Computed values

Crystal & Symmetry & System & Method & Remark & Formation energy [eV] \\
\hline
Ba₃Rh₂BiO₉ & #164 & neutral vacancy on the rhodium sublattice (VRh), 30-atom supercell, elemental reference states & LDA & doubtful: it includes the strain energy of another functional's geometry & 4.47 \\
Mg₂MnNi₃ & #194 & neutral antisite manganese on the nickel sublattice (MnNi), 36-atom supercell, elemental reference states & PET-OMat-S (machine-learned potential) & - & 0.91 \\
MgCd2Zn3Te6 & Pmm2 & neutral Te vacancy (site 4 of 6), 24-atom cell, from the pure elements & HSE06 & doubtful: it includes the strain energy of another functional's geometry & 3.30 \\
Sn5S6Se4 & P3m1 & neutral Sn vacancy (site 1 of 5), 45-atom cell, from the pure elements & PET-MAD-S 1.6+D3(BJ) (machine-learned potential) & - & 5.59 \\
Au4In3SnSb4 & Cm & neutral In-on-Sb antisite (site 2 of 4), 36-atom cell, from the pure elements & r²SCAN & - & -0.71 \\
Cr₂TiO₄ & #70 & neutral antisite chromium on the titanium sublattice (CrTi), 28-atom supercell, elemental reference states & GGA-PBEsol & - & 3.75 \\
Ti₅CuAl₄ & #123 & neutral antisite copper on the titanium sublattice (CuTi) (site 2 of 3), 40-atom supercell, elemental reference states & GAM & doubtful: it includes the strain energy of another functional's geometry & 0.78 \\
FeCoAl & #156 & neutral antisite iron on the cobalt sublattice (FeCo) (8-fold site), 36-atom supercell, elemental reference states & GGA-PBEsol & - & 0.48 \\
In2Ga4AlSb7 & Imm2 & neutral Ga-on-In antisite, 28-atom cell, from the pure elements & PET-OMat-S (machine-learned potential) & - & -0.08 \\
HfZr₂Pd₄As₄ & #1 & neutral vacancy on the zirconium sublattice (VZr) (5-fold site), 33-atom supercell, elemental reference states & GGA-PBEsol & - & 3.45 \\
HfNi₆Si₄ & #187 & neutral vacancy on the nickel sublattice (VNi) (12-fold site), 33-atom supercell, elemental reference states & HSE06 & doubtful: it includes the strain energy of another functional's geometry & 1.63 \\
Ta₂NbWSi₈ & #10 & neutral antisite niobium on the tantalum sublattice (NbTa) (site 1 of 2), 24-atom supercell, elemental reference states & HSE06 & doubtful: it includes the strain energy of another functional's geometry & -0.19 \\
ScCo₂NiC & #123 & neutral vacancy on the carbon sublattice (VC), 30-atom supercell, elemental reference states & r²SCAN & doubtful: it includes the strain energy of another functional's geometry & -0.41 \\
HfTaC₂ & #166 & neutral vacancy on the hafnium sublattice (VHf), 28-atom supercell, elemental reference states & GGA-PBEsol & - & 6.57 \\
LiFeO₃ & #1 & neutral vacancy on the lithium sublattice (VLi) (site 2 of 2), 30-atom supercell, elemental reference states & r2SCAN+rVV10 & not the ground state; doubtful: it includes the strain energy of another functional's geometry & 4.91 \\
CeMnSi & #129 & neutral hydrogen interstitial defect (Hᵢ), 24-atom supercell, elemental reference states & GGA-PBEsol & - & -0.56 \\
Pb₃SnSe₄ & #139 & neutral hydrogen interstitial defect (Hᵢ), 32-atom supercell, elemental reference states & SCAN+rVV10 & doubtful: it includes the strain energy of another functional's geometry & 0.98 \\
LaRu₂GeN & #63 & neutral vacancy on the lanthanum sublattice (VLa), 30-atom supercell, elemental reference states & optB88-vdW & doubtful: it includes the strain energy of another functional's geometry & 4.19 \\
HfCuZn & P-6m2 & neutral Zn-on-Cu antisite, 36-atom cell, from the pure elements & r²SCAN & - & -0.20 \\
CaMg₁₄Hf & #187 & neutral vacancy on the magnesium sublattice (VMg) (next to 12 Mg), 32-atom supercell, elemental reference states & PET-MAD-S 1.6 (machine-learned potential) & - & 0.91 \\
Cs2TeI4 & I4/mmm & neutral Te vacancy, 28-atom cell, from the pure elements & r²SCAN & - & 1.94 \\
Pt₃Pd₂Zn₄ & #164 & neutral vacancy on the zinc sublattice (VZn) (next to 3 Pd, 4 Pt and 1 Zn), 36-atom supercell, elemental reference states & r²SCAN & - & 1.80 \\
Sn5Ge9 & Cm & neutral Ge-on-Sn antisite (site 5 of 5), 42-atom cell, Ge-rich & LAK & doubtful: it includes the strain energy of another functional's geometry & -0.11 \\
Ga₃Al₄As₆Sb & #44 & neutral vacancy on the gallium sublattice (VGa) (site 2 of 3), 28-atom supercell, elemental reference states & N12 & doubtful & 3.35 \\
In2SbBi & P-4m2 & neutral Bi-on-Sb antisite, 32-atom cell, from the pure elements & optB88-vdW & doubtful: it includes the strain energy of another functional's geometry & 0.35 \\
Ni₄AgIn & #216 & neutral vacancy on the silver sublattice (VAg), 24-atom supercell, elemental reference states & GGA-PBEsol & not the ground state; doubtful & 1.19 \\
CaYPd₅Si₂ & #123 & neutral palladium interstitial (Pdᵢ), 36-atom supercell, elemental reference states & r2SCAN+rVV10 & - & 1.80 \\
CdIn₄Sb₄Se & #8 & neutral argon interstitial defect (Arᵢ), 30-atom supercell, elemental reference states & HSE06 & doubtful: it includes the strain energy of another functional's geometry & 1.91 \\
Mn₆CN₂ & #162 & neutral hydrogen interstitial defect (Hᵢ), 27-atom supercell, elemental reference states & r²SCAN & - & 0.20 \\
BaTlO₆I & #149 & neutral thallium interstitial (Tlᵢ), 27-atom supercell, elemental reference states & r²SCAN & - & 1.36 \\
CdZn₇O₈ & #156 & neutral vacancy on the zinc sublattice (VZn) (site 6 of 7), 64-atom supercell, elemental reference states & GGA-PBEsol & - & 5.43 \\
La2MnPt3As4 & P-4m2 & neutral Pt-on-As antisite (site 3 of 3), 30-atom cell, from the pure elements & HSE06 & not the ground state; doubtful: it includes the strain energy of another functional's geometry & 1.12 \\